{"formula": "Ga4 Ge1 S4(110)", "sg": "No. 205", "xc": "r2SCAN meta-GGA", "surface energy σ [J/m²]": 0.75}
{"formula": "Ni1 Sn1 Tm1(210)", "sg": "No. 62", "case": "no spin", "xc": "r2SCAN meta-GGA", "surface energy σ [J/m²]": 1.34}
{"formula": "B2 C3 Ni2 Th3(001)", "sg": "No. 139", "case": "no spin", "xc": "r2SCAN meta-GGA", "surface energy σ [J/m²]": 1.28}
{"formula": "Bi2CoFeO6", "sg": "P4mm", "case": "(103) surface", "xc": "r2SCAN meta-GGA", "surface energy σ [J/m²]": 0.90}
{"formula": "O5 S1 Ti1(010)", "sg": "No. 15", "xc": "r2SCAN meta-GGA", "surface energy σ [J/m²]": 0.57}
{"formula": "Ca2 In8 Ir1(113)", "sg": "No. 123", "xc": "r2SCAN meta-GGA", "surface energy σ [J/m²]": 0.74}
{"formula": "Cu1 Sc2 Si2(001)", "sg": "No. 12", "xc": "r2SCAN meta-GGA", "surface energy σ [J/m²]": 1.48}
{"formula": "chalcopyrite ZnGeP2", "sg": "I-42d", "case": "(110) surface", "xc": "r2SCAN meta-GGA", "surface energy σ [J/m²]": 0.89}
{"formula": "β-BiI", "sg": "C2/m", "case": "(100) surface", "xc": "r2SCAN+rVV10", "surface energy σ [J/m²]": 0.13}
{"formula": "NbAu8", "sg": "I4/mmm", "case": "(210) surface", "xc": "r2SCAN meta-GGA", "surface energy σ [J/m²]": 0.97}
{"formula": "HfMnGe", "sg": "Pnma", "case": "(013) surface", "xc": "r2SCAN meta-GGA", "surface energy σ [J/m²]": 1.94}
{"formula": "Ca2 Ge1 Ir2(001)", "sg": "No. 71", "xc": "r2SCAN meta-GGA", "surface energy σ [J/m²]": 0.85}